Relaxed structures from a DFT study of Co on Sc's site in ScAl7N8 (Cm)

They can include metastable forms and reference structures, such as a clean host or a free molecule. Learned potentials proposed many of the starting structures, and made any amorphous part.

A periodic cell (Al28CoN32Sc3, charge +1, net moment 3 μB), relaxed in HSE06 with forces of up to 0.16 eV/Å left:
64
Lattice="-5.0116 6.3218 5.4805 5.0116 6.3218 -5.4805 -5.0257 6.3218 -5.484" pbc="T T T"
Al 0.026 11.071 -8.211
N -0.62 9.504 -7.424
Al -2.508 9.499 -7.342
Al -2.451 12.644 -7.31
N -0.53 12.644 -7.291
Al -2.513 15.791 -7.34
N -3.108 6.348 -5.478
Al 0.018 6.322 -5.462
N 1.946 6.317 -5.468
Al -4.964 9.478 -5.487
N -3.026 9.5 -5.479
Sc -0.015 9.491 -5.478
N 2.073 9.452 -5.471
N -2.972 12.646 -5.488
Al -4.982 15.807 -5.486
N -3.036 15.795 -5.475
Co -5.008 18.942 -5.477
N -5.506 7.876 -4.578
Al 2.564 7.874 -4.56
N -5.531 17.391 -4.559
N -0.63 7.805 -4.52
Al -2.509 7.932 -4.517
N -5.594 10.943 -4.502
Al -2.47 11.094 -4.531
N -0.58 11.161 -4.466
Al -2.471 14.197 -4.53
N -5.596 14.338 -4.499
Al 0.019 4.772 -2.755
N 1.945 4.762 -2.756
Al 0.022 7.874 -2.753
N 1.949 7.882 -2.756
N -3.087 4.725 -2.713
Al -4.977 7.889 -2.734
N -3.081 7.916 -2.714
Al -4.995 11.036 -2.734
N -3.073 11.066 -2.713
Al 0.037 11.07 -2.705
Al -4.993 14.248 -2.732
N -3.068 14.22 -2.71
N -5.637 9.453 -1.955
N -0.614 6.323 -1.931
Al -7.502 12.645 -1.869
Al -2.433 3.154 -1.82
N -0.516 3.174 -1.832
Al -2.5 6.32 -1.836
Al -2.44 9.488 -1.822
N -0.522 9.471 -1.833
N -5.585 12.642 -1.814
Al -2.5 12.639 -1.807
N -0.549 12.65 -1.797
Al -4.974 6.326 0.045
N -3.014 6.32 0.024
Sc -0.015 6.321 0.008
Sc -5.036 9.481 -0.006
N -2.952 9.503 0.005
Al -2.456 4.709 0.944
Al -2.458 7.932 0.943
Al -2.45 11.076 0.92
N -5.592 7.814 1.013
Al -7.535 11.041 0.964
N -5.659 11.167 0.959
N -3.076 4.745 2.756
Al -4.967 7.898 2.772
N -3.07 7.9 2.755

A periodic cell (Al28CoN32Sc3, charge +3, net moment 3 μB), relaxed in DD-RSH-CAM:
64
Lattice="-5.0116 6.3218 5.4805 5.0116 6.3218 -5.4805 -5.0257 6.3218 -5.484" pbc="T T T"
Al 0.042 11.101 -8.183
N -0.621 9.532 -7.439
Al -2.548 15.797 -7.352
Al -2.501 9.509 -7.339
Al -2.467 12.645 -7.285
N -0.536 12.663 -7.265
N -3.023 6.323 -5.461
N 1.938 6.322 -5.457
Al -4.933 9.412 -5.512
N -3.022 9.5 -5.46
Sc -0.039 9.487 -5.478
N 2.051 9.453 -5.455
N -3.015 12.633 -5.46
Al -4.952 15.794 -5.497
N -3.009 15.788 -5.474
Al 0.016 6.327 -5.44
N -5.53 7.837 -4.58
N -5.533 17.421 -4.572
N -0.632 7.795 -4.493
Al 2.524 7.875 -4.548
Al -2.489 7.963 -4.479
Al -2.45 11.102 -4.517
Al -2.479 14.183 -4.515
N -5.589 14.345 -4.503
N -5.632 10.82 -4.395
N -0.567 11.167 -4.447
N -3.077 4.734 -2.701
Al 0.034 4.775 -2.736
N 1.951 4.767 -2.743
Al -4.965 7.864 -2.736
N -3.082 7.923 -2.698
Al 0.026 7.866 -2.723
N 1.948 7.881 -2.744
Al -4.917 11.099 -2.656
N -3.041 11.084 -2.692
Al 0.034 11.054 -2.691
N -3.062 14.23 -2.696
Al -4.977 14.284 -2.732
N -5.654 9.487 -2.055
N -0.601 6.316 -1.888
Al -7.477 12.659 -1.902
Al -2.442 3.161 -1.801
N -0.52 3.183 -1.809
Al -2.49 6.325 -1.823
Al -2.426 9.491 -1.8
N -0.518 9.471 -1.819
N -5.57 12.668 -1.807
Al -2.515 12.665 -1.784
N -0.546 12.655 -1.755
N -2.987 6.318 0.043
Sc -5.06 9.468 -0.026
N -2.978 9.51 0.011
Co -9.974 12.631 0.005
Al -4.966 6.328 0.066
Sc -0.054 6.297 0.054
Al -2.461 7.951 0.949
Al -2.494 11.081 0.93
Al -2.55 4.701 0.963
N -5.595 7.814 1.028
Al -7.501 10.998 0.998
N -5.632 11.15 0.967
N -3.089 4.761 2.775
Al -4.958 7.929 2.775
N -3.068 7.91 2.762

A periodic cell (Al28CoN32Sc3, charge +3, net moment 1 μB), relaxed in DD-RSH-CAM with forces of up to 0.11 eV/Å left:
64
Lattice="-5.0116 6.3218 5.4805 5.0116 6.3218 -5.4805 -5.0257 6.3218 -5.484" pbc="T T T"
Al 0.057 11.093 -8.168
N -0.619 9.529 -7.44
Al -2.572 15.793 -7.352
Al -2.496 9.511 -7.339
Al -2.465 12.645 -7.287
N -0.528 12.66 -7.257
N -3.013 6.322 -5.467
N 1.953 6.325 -5.456
Al -4.912 9.442 -5.513
N -3.006 9.499 -5.46
Sc -0.049 9.485 -5.477
N 2.033 9.461 -5.459
N -3.005 12.638 -5.46
Al -4.935 15.784 -5.496
N -2.995 15.79 -5.476
Al 0.024 6.328 -5.437
N -0.624 7.796 -4.493
N -5.573 7.93 -4.525
Al -2.487 7.927 -4.495
Al 2.496 7.889 -4.539
Al -2.451 11.102 -4.514
Al -2.468 14.187 -4.513
N -5.582 14.342 -4.504
N -5.574 17.342 -4.522
N -5.626 10.825 -4.4
N -0.57 11.169 -4.445
N -3.071 4.734 -2.703
Al 0.033 4.776 -2.738
N 1.944 4.767 -2.734
Al -4.937 7.845 -2.724
N -3.07 7.919 -2.693
Al 0.018 7.859 -2.729
N 1.933 7.881 -2.733
Al 0.046 11.041 -2.701
Al -4.922 11.115 -2.675
N -3.05 11.077 -2.692
N -3.067 14.238 -2.703
Al -4.979 14.28 -2.731
N -5.664 9.481 -2.083
N -0.601 6.314 -1.887
Al -7.481 12.655 -1.871
N -0.59 12.66 -1.858
Al -2.438 3.162 -1.799
N -0.513 3.184 -1.807
Al -2.483 6.318 -1.821
Al -2.422 9.49 -1.798
N -0.509 9.469 -1.814
N -5.565 12.665 -1.806
Al -2.541 12.668 -1.791
N -2.982 6.314 0.044
Sc -5.07 9.475 -0.031
N -2.993 9.501 0.011
Co -10.01 12.631 0.004
Al -4.954 6.325 0.074
Sc -0.046 6.29 0.05
Al -2.516 11.077 0.936
Al -2.53 4.696 0.967
N -5.582 7.822 1.024
Al -2.453 7.943 0.95
Al -7.498 11.035 0.982
N -5.619 11.144 0.966
N -3.087 4.754 2.775
Al -4.938 7.949 2.767
N -3.057 7.912 2.764

A periodic cell (Al28CoN32Sc3, net moment 4 μB), relaxed in DD-RSH-CAM:
64
Lattice="-5.0116 6.3218 5.4805 5.0116 6.3218 -5.4805 -5.0257 6.3218 -5.484" pbc="T T T"
Al 0.024 11.066 -8.243
N -0.627 9.503 -7.434
Al -2.515 9.491 -7.335
Al -2.446 12.642 -7.31
N -0.529 12.643 -7.3
Al -2.515 15.797 -7.333
Co -4.995 6.322 -5.475
N -3.031 6.324 -5.472
Al 0.014 6.322 -5.457
N 1.943 6.322 -5.465
Al -4.982 9.463 -5.469
N -3.028 9.488 -5.471
Sc -0.016 9.49 -5.486
N 2.061 9.472 -5.478
N -2.966 12.644 -5.483
Al -4.983 15.822 -5.469
N -3.03 15.799 -5.47
N -5.564 7.917 -4.558
Al 2.569 7.891 -4.558
N -5.564 17.371 -4.561
N -0.604 7.814 -4.509
Al -2.489 7.884 -4.539
N -5.598 10.954 -4.501
Al -2.468 11.084 -4.531
N -0.582 11.157 -4.47
Al -2.468 14.204 -4.531
N -5.599 14.332 -4.501
Al -4.988 7.901 -2.758
N -3.082 4.729 -2.726
Al 0.026 4.762 -2.748
N 1.944 4.759 -2.742
N -3.082 7.916 -2.725
Al 0.029 7.878 -2.749
N 1.947 7.884 -2.741
Al -4.993 11.038 -2.735
N -3.077 11.055 -2.718
Al 0.031 11.09 -2.701
Al -4.992 14.248 -2.736
N -3.077 14.231 -2.718
N -0.619 6.321 -1.935
N -5.639 9.463 -1.949
Al -2.438 3.163 -1.826
N -0.522 3.166 -1.828
Al -2.508 6.321 -1.846
Al -2.437 9.482 -1.825
N -0.521 9.475 -1.829
Al -7.485 12.643 -1.817
N -5.564 12.643 -1.826
Al -2.505 12.643 -1.813
N -0.605 12.641 -1.823
Al -4.98 6.32 0.041
N -3.019 6.321 0.019
Sc -0.011 6.321 0.003
Sc -5.029 9.475 0
N -2.953 9.493 0.003
Al -2.459 4.716 0.948
Al -2.459 7.926 0.948
Al -7.504 11.083 0.938
Al -2.447 11.073 0.922
N -5.593 7.805 1.012
N -5.618 11.153 0.972
N -3.073 4.752 2.761
Al -4.982 7.871 2.783
N -3.074 7.891 2.76

A periodic cell (Al28CoN32Sc3, charge -1, net moment 3 μB), relaxed in DD-RSH-CAM with forces of up to 0.17 eV/Å left:
64
Lattice="-5.0116 6.3218 5.4805 5.0116 6.3218 -5.4805 -5.0257 6.3218 -5.484" pbc="T T T"
Al 0.014 11.058 -8.247
N -0.63 9.49 -7.417
Al -2.518 9.487 -7.329
Al -2.444 12.643 -7.306
N -0.532 12.643 -7.293
Al -2.519 15.799 -7.33
Al 0 6.321 -5.457
N 1.934 6.321 -5.466
Al -4.996 9.443 -5.452
N -3.033 9.489 -5.468
Sc -0.009 9.485 -5.482
N 2.058 9.478 -5.483
N -2.962 12.643 -5.476
Al -4.996 15.844 -5.452
N -3.033 15.798 -5.468
Al -2.49 7.869 -4.552
Al 2.579 7.892 -4.553
N -0.594 7.82 -4.497
N -5.601 7.973 -4.506
N -5.597 10.966 -4.507
Al -2.463 11.076 -4.531
N -0.578 11.151 -4.483
Al -2.463 14.21 -4.531
N -5.597 14.32 -4.507
N -5.601 17.313 -4.506
Al -4.998 7.907 -2.766
N -3.082 4.728 -2.727
Al 0.026 4.76 -2.742
N 1.936 4.76 -2.728
N -3.082 7.915 -2.727
Al 0.026 7.883 -2.742
N 1.936 7.882 -2.728
Al -4.994 11.039 -2.739
N -3.083 11.049 -2.723
Al 0.024 11.105 -2.7
Al -4.994 14.247 -2.739
N -3.082 14.237 -2.723
N -0.628 6.322 -1.934
N -5.643 9.475 -1.936
N -0.627 12.643 -1.912
Al -2.438 3.163 -1.828
N -0.524 3.166 -1.826
Al -2.517 6.321 -1.849
Al -2.439 9.479 -1.828
N -0.525 9.477 -1.826
Al -7.478 12.643 -1.813
N -5.55 12.643 -1.841
Al -2.487 12.643 -1.817
Al -4.985 6.322 0.038
N -3.024 6.321 0.018
Sc -0.006 6.322 -0.002
Sc -5.021 9.48 -0.002
N -2.954 9.487 -0.003
Co -9.987 12.643 -0.006
N -7.933 12.643 -0.008
Al -2.455 4.717 0.945
Al -2.455 7.926 0.945
Al -7.502 11.096 0.928
Al -2.433 11.073 0.928
N -5.59 7.814 0.997
N -5.605 11.145 0.983
N -3.071 4.749 2.751
Al -4.988 7.86 2.78
N -3.071 7.894 2.751

A periodic cell (Al28CoN32Sc3, charge -2, net moment 2 μB), relaxed in DD-RSH-CAM with forces of up to 0.13 eV/Å left:
64
Lattice="-5.0116 6.3218 5.4805 5.0116 6.3218 -5.4805 -5.0257 6.3218 -5.484" pbc="T T T"
Al -0.003 11.071 -8.195
N -0.636 9.502 -7.355
Al -2.52 9.503 -7.291
Al -2.446 12.654 -7.277
N -0.535 12.659 -7.247
Co -4.932 18.791 -5.569
N -2.869 6.358 -5.466
N 2.066 9.49 -5.467
Sc -5.033 12.689 -5.465
Al -4.971 15.986 -5.491
Al -0.03 6.341 -5.448
N 1.904 6.334 -5.447
Al -5.002 9.442 -5.435
N -3.037 9.506 -5.437
Sc -0.002 9.509 -5.422
N -2.962 12.657 -5.45
N -2.988 15.798 -5.449
N -0.592 7.835 -4.476
N -5.585 7.944 -4.52
Al -2.49 7.892 -4.528
Al 2.599 7.887 -4.55
N -5.592 10.988 -4.512
Al -2.457 11.096 -4.494
Al -2.466 14.223 -4.507
N -5.595 14.381 -4.506
N -0.571 11.168 -4.414
N -5.674 17.32 -4.398
Al -5.007 7.9 -2.775
N -3.093 4.744 -2.708
Al 0.014 4.772 -2.717
N 1.915 4.773 -2.687
N -3.1 7.92 -2.712
Al 0.021 7.885 -2.728
N 1.941 7.89 -2.712
Al -5.005 11.055 -2.74
N -3.1 11.061 -2.7
Al -5.009 14.285 -2.733
N -3.106 14.264 -2.71
Al 0.048 11.13 -2.544
N -0.634 6.328 -1.915
N -5.64 9.482 -1.947
N -0.691 12.722 -1.931
Al -2.448 3.175 -1.812
N -0.535 3.186 -1.812
Al -2.521 6.339 -1.834
N -0.572 9.433 -1.837
Al -7.527 9.497 -1.838
Al -2.458 9.483 -1.812
Al -7.483 12.65 -1.796
N -5.55 12.662 -1.844
Al -2.521 12.67 -1.799
N -3.021 6.342 0.032
Sc -5.056 9.495 0
N -2.994 9.508 0.011
Al -4.985 6.332 0.089
Al -7.513 11.113 0.931
Al -2.449 4.734 0.952
N -5.592 7.837 1.01
Al -2.452 7.962 0.954
Al -2.473 11.088 0.961
N -5.607 11.16 1.006
N -3.035 4.762 2.743
Al -4.999 7.894 2.787
N -3.076 7.917 2.77

A periodic cell (Al28CoN32Sc3, charge +4), relaxed in DD-RSH-CAM with forces of up to 0.29 eV/Å left:
64
Lattice="-5.0116 6.3218 5.4805 5.0116 6.3218 -5.4805 -5.0257 6.3218 -5.484" pbc="T T T"
N -0.756 11.908 -9.786
N -0.758 13.328 -9.783
Al 0.065 11.164 -8.101
N -0.598 9.557 -7.479
Al -2.466 9.515 -7.396
Al -2.47 12.643 -7.256
N -0.534 12.644 -7.135
Al -4.818 9.759 -5.684
Al -4.824 15.555 -5.675
N 2.086 9.412 -5.47
N -3.004 9.5 -5.502
Sc -0.019 9.503 -5.501
N -3.014 12.645 -5.451
N -3.005 15.788 -5.502
N -0.644 7.809 -4.55
Al 2.385 7.809 -4.563
Al -2.495 7.95 -4.525
N -5.584 10.889 -4.519
Al -2.442 11.119 -4.511
Al -2.442 14.174 -4.513
N -5.585 14.41 -4.517
N -0.566 11.155 -4.426
Al 0.012 4.809 -2.795
Al 0.009 7.842 -2.79
Al -4.97 11.004 -2.756
Al -4.969 14.288 -2.754
N -3.083 4.735 -2.733
N 1.929 4.781 -2.745
N -3.085 7.908 -2.736
N 1.928 7.865 -2.743
Al 0.087 11.009 -2.717
N -3.054 11.062 -2.716
N -3.051 14.227 -2.715
Al -4.944 7.804 -2.605
N -5.612 9.411 -2.003
Al -7.455 12.646 -1.965
N -0.521 3.193 -1.858
N -0.608 6.324 -1.923
Al -7.481 9.455 -1.912
N -0.523 9.455 -1.855
N -5.577 12.646 -1.889
Al -2.441 3.15 -1.822
Al -2.481 6.321 -1.836
Al -2.443 9.496 -1.822
Al -2.617 12.643 -1.808
N -0.483 12.646 -1.722
Co -9.844 12.706 -0.183
N -2.962 6.324 0.036
Sc -0.062 6.327 0.036
Sc -5.032 9.473 -0.02
N -2.929 9.554 0.008
N -8.142 12.634 -0.033
Al -5.075 12.644 -0.042
N -3.195 12.644 -0.039
Al -4.926 6.324 0.129
Al -2.45 4.676 0.926
Al -2.45 7.973 0.925
N -5.66 11.163 0.93
Al -2.602 11.159 0.913
Al -7.512 11.02 0.955
N -5.576 7.816 1.051
N -3.047 4.73 2.736
N -3.045 7.918 2.735
Al -4.922 7.962 2.759

A periodic cell (Al28CoN32Sc3, charge +4, net moment 2 μB), relaxed in DD-RSH-CAM with forces of up to 0.47 eV/Å left:
64
Lattice="-5.0116 6.3218 5.4805 5.0116 6.3218 -5.4805 -5.0257 6.3218 -5.484" pbc="T T T"
N -0.823 11.947 -9.66
N -0.817 13.332 -9.663
Al 0.058 11.17 -8.064
N -0.6 9.552 -7.479
Al -2.468 9.509 -7.394
Al -2.464 12.647 -7.243
N -0.529 12.645 -7.094
Al -4.82 9.753 -5.689
Al -4.821 15.54 -5.687
N 2.093 9.412 -5.469
N -3.006 9.493 -5.503
Sc -0.01 9.497 -5.507
N -3.006 15.799 -5.504
N -3.026 12.645 -5.446
Al 2.384 7.808 -4.555
N -0.636 7.81 -4.548
Al -2.49 7.946 -4.525
N -5.581 10.883 -4.524
Al -2.439 11.116 -4.522
N -0.565 11.143 -4.452
Al -2.44 14.175 -4.524
N -5.583 14.413 -4.521
Al 0.007 4.807 -2.787
Al 0.006 7.84 -2.785
Al -4.968 11 -2.766
Al -4.968 14.292 -2.763
N -3.088 4.736 -2.736
N 1.92 4.781 -2.729
N -3.088 7.912 -2.736
N 1.92 7.867 -2.732
Al 0.088 11.029 -2.745
N -3.048 11.06 -2.724
N -3.048 14.231 -2.725
Al -4.954 7.798 -2.584
N -5.612 9.417 -2.001
Al -7.443 12.646 -1.956
N -0.519 3.183 -1.865
N -0.614 6.323 -1.921
Al -7.481 9.46 -1.914
N -0.518 9.466 -1.865
N -5.552 12.646 -1.904
Al -2.439 3.148 -1.822
Al -2.486 6.324 -1.836
Al -2.439 9.5 -1.822
Al -2.626 12.646 -1.822
N -0.497 12.647 -1.848
N -8.035 12.646 -0.08
N -2.959 6.324 0.036
Sc -0.072 6.328 0.04
Sc -5.024 9.472 -0.027
N -2.92 9.558 0.01
Al -5.078 12.646 -0.046
N -3.189 12.645 -0.047
Al -4.924 6.324 0.139
Al -2.445 4.678 0.925
Al -2.447 7.971 0.925
N -5.647 11.161 0.931
Al -2.628 11.16 0.926
N -5.578 7.827 1.029
Al -7.502 11.025 0.954
N -3.04 4.731 2.73
Al -4.923 7.943 2.735
N -3.04 7.917 2.73
Co -4.845 6.328 5.292

A periodic cell (Al28CoN32Sc3, charge -4), relaxed in DD-RSH-CAM with forces of up to 0.16 eV/Å left:
64
Lattice="-5.0116 6.3218 5.4805 5.0116 6.3218 -5.4805 -5.0257 6.3218 -5.484" pbc="T T T"
Al -0.003 11.065 -8.247
N -0.614 9.468 -7.443
Al -2.49 9.466 -7.333
Al -2.43 12.64 -7.293
N -0.522 12.643 -7.258
N 1.878 6.324 -5.463
Al -4.968 9.273 -5.525
N -2.955 9.496 -5.456
Sc -0.053 9.475 -5.482
N 2.013 9.451 -5.495
N -2.897 12.641 -5.48
N -2.959 15.789 -5.452
Al -4.96 16.016 -5.533
N -2.816 6.321 -5.429
Al -0.061 6.321 -5.433
Sc -4.983 12.647 -5.352
Al 2.559 7.871 -4.552
N -5.614 10.835 -4.602
N -5.614 14.458 -4.6
N -0.58 7.823 -4.456
N -5.644 7.897 -4.474
Al -2.477 7.876 -4.535
Al -2.429 11.091 -4.5
N -0.538 11.142 -4.452
Al -2.432 14.194 -4.501
N -5.641 17.396 -4.475
Al -5.018 7.903 -2.767
Al -5.007 11.121 -2.844
Al -5.003 14.169 -2.845
N -3.099 4.74 -2.716
Al 0.018 4.768 -2.706
N 1.933 4.755 -2.709
N -3.103 7.906 -2.722
Al 0.017 7.87 -2.704
N 1.932 7.884 -2.704
N -3.102 11.021 -2.722
N -3.102 14.265 -2.721
Al 0.053 11.107 -2.57
N -5.627 9.499 -1.959
N -0.772 12.646 -2.016
N -0.573 3.196 -1.863
N -0.619 6.318 -1.899
N -0.581 9.435 -1.864
Al -7.506 9.501 -1.85
Al -2.465 3.164 -1.831
Al -2.494 6.326 -1.84
Al -2.466 9.476 -1.83
Al -7.51 12.648 -1.775
N -5.593 12.646 -1.779
Al -2.569 12.644 -1.834
N -3.013 6.321 0.01
Sc -5.058 9.483 -0.002
N -2.997 9.517 -0.012
Al -4.973 6.323 0.086
Al -2.44 4.681 0.912
Al -2.439 7.961 0.908
Al -7.492 11.088 0.949
Al -2.45 11.098 0.927
N -5.553 7.822 1.031
N -5.593 11.135 1.021
N -3.025 4.754 2.714
N -3.03 7.896 2.711
Al -4.96 7.852 2.899
Co -4.864 6.315 5.281

A periodic cell (Al28CoN32Sc3, charge -3, net moment 1 μB), relaxed in DD-RSH-CAM:
64
Lattice="-5.0116 6.3218 5.4805 5.0116 6.3218 -5.4805 -5.0257 6.3218 -5.484" pbc="T T T"
Al 0.051 11.176 -8.338
N -0.601 9.527 -7.478
Al -2.481 9.495 -7.353
Al -2.452 12.649 -7.285
N -0.56 12.642 -7.218
N 1.884 6.318 -5.468
Al -4.949 9.305 -5.506
N -2.927 9.532 -5.475
Sc -0.101 9.507 -5.504
N 1.965 9.49 -5.503
N -2.963 12.648 -5.452
N -3.014 15.781 -5.463
Al -4.986 15.854 -5.464
Co -4.835 6.539 -5.351
Al -2.539 7.834 -4.583
N -5.614 17.318 -4.567
N -0.598 7.818 -4.502
Al 2.465 7.904 -4.546
N -5.583 10.932 -4.536
Al -2.442 11.094 -4.507
Al -2.441 14.203 -4.504
N -5.582 14.313 -4.534
N -5.787 8.061 -4.44
N -0.562 11.171 -4.446
Al -4.966 7.801 -2.835
Al -4.991 10.999 -2.763
Al -4.985 14.26 -2.762
N -3.052 4.722 -2.733
Al 0.024 4.756 -2.748
N 1.938 4.769 -2.728
N -3.033 7.945 -2.706
Al -0.006 7.89 -2.74
N 1.887 7.877 -2.697
N -3.082 11.055 -2.715
Al 0.035 11.111 -2.669
N -3.08 14.234 -2.714
Al -2.511 6.325 -1.868
N -0.626 6.318 -1.94
N -5.622 9.447 -1.925
Al -7.504 9.461 -1.853
Al -7.445 12.634 -1.852
N -5.525 12.636 -1.891
N -0.63 12.607 -1.859
Al -2.457 3.169 -1.821
N -0.558 3.206 -1.84
Al -2.427 9.497 -1.823
N -0.518 9.483 -1.823
Al -2.474 12.641 -1.791
N -7.778 12.577 -0.063
N -3.005 6.317 0.013
Sc -0.002 6.295 -0.006
Sc -5.011 9.445 0.007
N -2.95 9.489 -0.005
Al -5.071 12.633 0.003
Al -4.972 6.33 0.08
Al -2.448 4.68 0.925
Al -2.44 7.93 0.929
Al -7.478 11.076 0.927
Al -2.425 11.091 0.91
N -5.577 11.118 0.979
N -5.57 7.808 1.062
N -3.055 4.734 2.737
N -3.03 7.893 2.727
Al -4.952 7.848 2.924

A periodic cell (Al28CoN32Sc3, charge +1, net moment 1 μB), relaxed in DD-RSH-CAM with forces of up to 0.12 eV/Å left:
64
Lattice="-5.0116 6.3218 5.4805 5.0116 6.3218 -5.4805 -5.0257 6.3218 -5.484" pbc="T T T"
Al 0.044 11.077 -8.187
N -0.63 9.507 -7.435
Al -2.516 9.492 -7.341
Al -2.452 12.643 -7.301
N -0.53 12.643 -7.282
Al -2.515 15.795 -7.341
N -3.008 6.321 -5.454
Al 0.013 6.321 -5.465
N 1.949 6.321 -5.477
Al -4.955 9.473 -5.496
N -3.027 9.484 -5.472
Sc -0.016 9.481 -5.487
N 2.069 9.455 -5.473
N -2.975 12.643 -5.481
Al -4.955 15.814 -5.496
N -3.027 15.803 -5.472
Al 2.526 7.877 -4.552
N -0.616 7.805 -4.507
N -5.563 7.914 -4.508
Al -2.491 7.92 -4.508
N -5.598 10.927 -4.506
Al -2.467 11.088 -4.534
N -0.581 11.147 -4.491
Al -2.467 14.198 -4.534
N -5.598 14.359 -4.506
N -5.563 17.373 -4.508
N -3.074 4.726 -2.708
Al 0.022 4.766 -2.741
N 1.942 4.763 -2.743
Al -4.968 7.888 -2.706
N -3.074 7.917 -2.708
Al 0.022 7.877 -2.741
N 1.942 7.88 -2.743
Al -4.992 11.03 -2.74
N -3.08 11.053 -2.722
Al 0.024 11.089 -2.725
N -3.08 14.233 -2.722
Al -4.992 14.257 -2.74
N -5.641 9.458 -1.955
N -0.613 6.321 -1.925
Al -7.492 12.643 -1.875
N -0.604 12.643 -1.889
Al -2.433 3.149 -1.819
N -0.519 3.161 -1.828
Al -2.494 6.321 -1.83
Al -2.432 9.493 -1.819
N -0.518 9.482 -1.828
N -5.58 12.643 -1.826
Al -2.495 12.643 -1.84
Co -0.001 12.643 -0.054
Al -4.975 6.322 0.048
N -3.009 6.322 0.027
Sc -0.017 6.321 0.014
Sc -5.027 9.484 -0.006
N -2.943 9.509 0.007
Al -2.459 4.706 0.946
Al -2.459 7.937 0.946
Al -2.486 11.088 0.929
N -5.593 7.818 0.989
Al -7.503 11.045 0.972
N -5.628 11.16 0.973
N -3.077 4.747 2.754
Al -4.987 7.876 2.756
N -3.077 7.895 2.754

A periodic cell (Al28CoN32Sc3, charge +1, net moment 5 μB), relaxed in DD-RSH-CAM with forces of up to 0.10 eV/Å left:
64
Lattice="-5.0116 6.3218 5.4805 5.0116 6.3218 -5.4805 -5.0257 6.3218 -5.484" pbc="T T T"
Al 0.033 11.075 -8.214
N -0.625 9.51 -7.437
Al -2.511 9.495 -7.338
Al -2.451 12.643 -7.304
N -0.531 12.643 -7.29
Al -2.512 15.792 -7.338
Co -5.02 6.321 -5.482
N -3.057 6.321 -5.478
Al 0.007 6.321 -5.461
N 1.933 6.321 -5.469
Al -4.972 9.471 -5.484
N -3.031 9.491 -5.472
Sc -0.02 9.49 -5.484
N 2.064 9.46 -5.476
N -2.972 12.643 -5.482
Al -4.972 15.816 -5.485
N -3.031 15.796 -5.472
N -5.549 7.871 -4.568
Al 2.54 7.882 -4.56
N -5.549 17.415 -4.568
N -0.624 7.808 -4.515
Al -2.499 7.917 -4.523
N -5.596 10.937 -4.501
Al -2.469 11.09 -4.53
N -0.582 11.16 -4.461
Al -2.469 14.197 -4.53
N -5.596 14.35 -4.501
Al 0.025 4.769 -2.751
Al 0.025 7.874 -2.751
N -3.082 4.727 -2.721
N 1.948 4.761 -2.749
Al -4.978 7.89 -2.734
N -3.082 7.916 -2.721
N 1.948 7.882 -2.749
Al -4.99 11.034 -2.736
N -3.07 11.063 -2.713
Al 0.044 11.066 -2.708
N -3.07 14.224 -2.713
Al -4.99 14.253 -2.736
N -5.637 9.455 -1.956
N -0.614 6.321 -1.933
Al -7.484 12.643 -1.864
Al -2.435 3.157 -1.823
N -0.52 3.168 -1.829
Al -2.499 6.321 -1.84
Al -2.436 9.485 -1.823
N -0.52 9.475 -1.829
N -5.577 12.643 -1.825
Al -2.519 12.643 -1.807
N -0.568 12.643 -1.788
Al -4.974 6.321 0.049
N -3.011 6.321 0.022
Sc -0.016 6.322 0.008
Sc -5.031 9.475 -0.003
N -2.948 9.504 0.004
Al -2.456 4.709 0.942
Al -2.456 7.933 0.942
Al -2.471 11.083 0.92
N -5.593 7.805 1.019
Al -7.51 11.047 0.957
N -5.636 11.156 0.965
N -3.07 4.748 2.756
Al -4.967 7.898 2.773
N -3.07 7.895 2.756

A periodic cell (Al28CoN32Sc3, charge +1, net moment 3 μB), relaxed in DD-RSH-CAM with forces of up to 0.18 eV/Å left:
64
Lattice="-5.0116 6.3218 5.4805 5.0116 6.3218 -5.4805 -5.0257 6.3218 -5.484" pbc="T T T"
Al 0.028 11.066 -8.217
N -0.627 9.505 -7.432
Al -2.513 9.492 -7.339
Al -2.449 12.643 -7.31
N -0.531 12.643 -7.302
Al -2.515 15.794 -7.339
N -3.003 6.322 -5.475
Al 0.018 6.32 -5.462
N 1.958 6.322 -5.464
Al -4.977 9.478 -5.478
N -3.03 9.496 -5.473
Sc -0.017 9.489 -5.483
N 2.064 9.464 -5.478
N -2.965 12.643 -5.487
Al -4.977 15.806 -5.479
N -3.031 15.792 -5.471
Co 4.949 6.318 -5.43
N -5.538 7.913 -4.563
Al 2.556 7.899 -4.554
N -5.535 17.379 -4.563
N -0.63 7.803 -4.516
Al -2.501 7.951 -4.505
N -5.601 10.95 -4.5
Al -2.466 11.093 -4.533
N -0.581 11.158 -4.471
Al -2.467 14.193 -4.534
N -5.601 14.336 -4.502
N -3.084 4.722 -2.719
Al 0.021 4.765 -2.745
N 1.945 4.759 -2.749
Al -4.985 7.9 -2.739
N -3.085 7.921 -2.718
Al 0.022 7.877 -2.746
N 1.946 7.884 -2.75
Al -4.991 11.033 -2.738
N -3.072 11.061 -2.717
Al 0.035 11.084 -2.706
N -3.072 14.225 -2.716
Al -4.991 14.254 -2.74
N -5.64 9.461 -1.95
N -0.617 6.321 -1.936
Al -7.478 12.643 -1.894
Al -2.435 3.153 -1.82
N -0.52 3.166 -1.829
Al -2.503 6.322 -1.841
Al -2.435 9.49 -1.82
N -0.52 9.476 -1.83
N -5.573 12.644 -1.821
Al -2.499 12.643 -1.819
N -0.569 12.645 -1.81
Al -4.976 6.321 0.041
N -3.016 6.322 0.018
Sc -0.01 6.32 0.005
Sc -5.027 9.474 -0.004
N -2.946 9.501 0.002
Al -2.46 4.713 0.94
Al -2.46 7.93 0.941
Al -2.46 11.065 0.928
N -5.594 7.806 1.009
Al -7.512 11.015 0.974
N -5.642 11.16 0.964
N -3.073 4.75 2.754
Al -4.977 7.881 2.774
N -3.072 7.893 2.755
